1. clean W(110) surface, reaction Hf(NMe2)4 → Hf(NMe2)3* + NMe2* (Hf(NMe2)4 = tetrakis(dimethylamido)hafnium) at a full inhibitor layer of bis(dimethylamino)dimethylsilane (bound by SiMe2(NMe2)2 → SiC4H12N* + C2H6N*; 1.3 per nm²), 1.48 nm² cell: r2SCAN+rVV10 (remark: an unconfirmed saddle; the inhibitors move aside, over an unknown barrier) partial charge of the reacting W atom at the transition state from Bader analysis 0.17 e, partial charge of the reacting Hf atom at the transition state from Bader analysis 2.37 e, partial charge of the reacting N atom at the transition state from Bader analysis -1.20 e
2. amorphous InGaZnO_x (In/Ga/Zn molar ratio 1/4/1), O atom (neighbours Ga at 1.83 Å (which has 4 O), Ga at 1.86 Å (4 O); H at 2.22 Å; 2.22 Å from the defect) at interstitial H (charge 0; as H on metal; nearest metals Zn at 1.7 Å, Ga at 2.1 Å, Ga at 2.6 Å, Ga at 2.7 Å and Ga at 3.1 Å): DFT (r2SCAN) (remark: a learned potential made the glass; this form is never the stable one in HSE06) s contribution to the local spin moment in the PAW sphere 0.004 electrons, p-orbital spin population in the atom's PAW sphere 0.077 electrons
3. Ge-doped t-Hf0.5Zr0.5O2 (P42/nmc, 6.25% Ge on cation sites), clamped to the polar phase's (001) plane at +2% biaxial strain, in its own lowest orientation, one quasi-random Hf15Zr15Ge2O64 cell: r2SCAN+rVV10 (remark: the tetragonal cell is distorted, and is tetragonal only on average) mass per unit volume 7.855 g/cc, effective polar optical phonon frequency 297 1/cm
4. Al2Ca (space group Fd-3m), randomly placed Al vacancies, 5.9 per 100 lattice sites, or 9% of the Al sites: DFT (PBEsol) typical Ca–Ca nearest-neighbor distance 3.42 Å, typical separation of Ca from its nearest Al neighbour 3.26 Å, typical Al–Al nearest-neighbor distance 2.78 Å
5. gas-phase dissociative ionization e⁻ + ZnCl(StBu) → Zn(StBu) + Cl⁺ + 2 e⁻: B2GP-PLYP-D3(BJ)//ωB97X-D3(BJ) (remark: not checked against measurements) reaction threshold energy from thermochemistry at 0 K 17.33 eV
6. single O-for-Si substitution 2.3 Å deep in the Mo/Si-terminated (110) slab of tetragonal MoSi2: rev-vdW-DF2 height of O relative to the top atomic plane of the clean surface -1.95 Å, off-site relaxation distance of oxygen 0.52 Å, shortest d(O–Mo) 2.05 Å, shortest d(O–Si) 2.37 Å, partial charge on O from Bader analysis -1.02 e, maximum host-atom displacement 0.26 Å
7. In-Zn-O in the amorphous phase (In:Zn at. ratio 1:3), O atom (bonded to 1 In and 4 Zn; 2.73 Å from the defect) at interstitial H (charge -1; as H on metal; nearest metals Zn at 1.7 Å, Zn at 1.7 Å, Zn at 2.9 Å, In at 2.9 Å and Zn at 3.1 Å): DFT (r2SCAN) (remark: not checked against measurements; a learned potential made the glass; usually not the lowest form at this charge; without the cell's charged background, about 0.2 eV higher per unit of positive charge; with the core hole its sign may differ) initial-state contribution to the O 1s binding energy shift from the average over O atoms in the defect-free film 0.02 eV, defect-induced initial-state shift in the O 1s binding energy of the same atom -0.32 eV
8. amorphous Si3N4 with 4.3 NH2 and 4.3 NH per nm², MoO2Br2 adsorbed on a full inhibitor layer of acetylacetone (enol) (bound by Hacac + NH2* → C5H7O2* + NH3; 3.4 per nm²), less one molecule per cell,, 1.16 nm² cell: transition-state theory on rev-vdW-DF2//r2SCAN+rVV10 (remark: not checked against measurements; one patch of a glass that a learned potential made; the slab has a lower form; with estimated vibrations) Arrhenius parameter Ea of molecular desorption at 400 °C 0.76 eV, base-10 logarithm of the rate constant for desorption of the intact molecule in s⁻¹ at 250 °C 9.9, base-10 logarithm of the rate constant for desorption of the intact molecule in s⁻¹ at 400 °C 11.5, base-10 logarithm of the rate constant for desorption of the intact molecule in s⁻¹ at 550 °C 12.6
9. the gas-phase dissociative ionization e⁻ + In(SH)3 → In(SH)2 + SH⁺ + 2 e⁻: CCSD(T)//ωB97X-D3(BJ) (remark: not checked against measurements) reaction threshold energy from thermochemistry at 0 K 13.41 eV
10. clean Cu(111) surface versus an a-TiO2 surface with 4.1 OH groups per nm², initial uptake of tetrakis(tert-butoxo)hafnium with no inhibitor, precursor at 10 Pa: transition-state theory on rev-vdW-DF2//r2SCAN+rVV10 (no better than guessing on published processes) (remark: this method missed its lab check on sticking probabilities; first steps on ideal surfaces, not a film's selectivity; one patch of a glass that a learned potential made; the limits are for a further step that takes 1 s or no time; this approach missed its lab check on selectivity; uptake on TiO2 may be too high) lower limit of log10 of the uptake-rate ratio Cu(111)/TiO2 at 250 °C -7.8, lower limit of log10 of the uptake-rate ratio Cu(111)/TiO2 at 350 °C -9.7, log10(uptake rate on Cu(111) / uptake rate on TiO2) at 250 °C, upper limit -4.9, log10(uptake rate on Cu(111) / uptake rate on TiO2) at 350 °C, upper limit -5.4
11. amorphous InGaZnO_x (In/Ga/Zn molar ratio 1/1/2), O atom (bonded to 4 In; 3.52 Å from the defect) at an O vacancy holding one H (charge +1; as H on metal; the missing O was bonded to 2 In and 2 Zn; nearest metals Zn at 1.9 Å, In at 2.1 Å, In at 2.5 Å, Zn at 3.0 Å and Ga at 3.4 Å): HSE06 on r2SCAN geometries (remark: such values missed their lab check; a learned potential made the glass) ¹⁷O QCC (C_Q) -2.15 MHz
12. dried amorphous SiO2 with 1.4 × 10¹⁴ free OH/cm² and strained, exposed surface Si, MoO2Cl2 adsorbed on a full inhibitor layer of butanethiol (bound by BuSH → C4H9S* + H*; 0.7 per nm²), 1.45 nm² cell, gas at 10 Pa: transition-state theory on ωB97M-V//r2SCAN+rVV10 (remark: not checked against measurements; one patch of a glass that a learned potential made; the slab has a lower form; with estimated vibrations) log10(θ) at adsorption-desorption equilibrium for the intact molecule, 400 °C, reactions ignored -7.8